According to one-shot HSE06 on r2SCAN+rVV10 orbitals and geometries, a free-standing (001) film of 6 cation layers cut from antipolar orthorhombic (Pbca) HfO2 (indexed on a 10.0 × 5.2 × 5.0 Å cell, bare, doped with 2 N for O and 1 O vacancy per 52 Å² cell, dopants in the outermost cation layer) (remark: not checked against measurements) has a N solution energy E_sol (NH3 as source, H2O as by-product) of 1.851 eV per N.

According to PBEsol on r2SCAN+rVV10 geometries, a free-standing Hf0.5Zr0.5O2 slab (parent phase: monoclinic P21/c, orientation: (-111), cation layers: 6) (Hf and Zr in alternate planes, bare, doped with 1 N for O and 1 F for O per 44 Å² cell, dopants in the middle layers) (remark: not checked against measurements) has a N doping energy relative to HF and NH3 as reactants and H2O as product of 1.576 eV per N and a size of the change in the vacuum-level discontinuity caused by doping of 0.13 eV.

According to r2SCAN on r2SCAN+rVV10 geometries, a free-standing (101) film of 6 cation layers cut from anatase (I41/amd) TiO2 (2×1 cell, bare, doped with 2 N for O and 1 O vacancy per 39 Å² cell, dopants in the outermost cation layer) (remark: not checked against measurements) has a N solution energy E_sol (NH3 as source, H2O as by-product) of 2.531 eV per N and a vacuum-level step change ΔΔE_vac (doped minus undoped, dopant side minus opposite side) of -0.82 eV.

According to one-shot HSE06 on r2SCAN+rVV10 orbitals and geometries, a T-phase (P42/nmc) ZrO2 (101) film with 6 layers of metal ions and vacuum on both sides (indexed on a 3.6 × 3.6 × 5.2 Å cell, with 2 H2O taken up on each face, doped with 2 N for O and 1 O vacancy per 45 Å² cell, dopants in the outermost cation layer) (remark: not checked against measurements) has a N solution energy E_sol (NH3 as source, H2O as by-product) of 1.125 eV per N.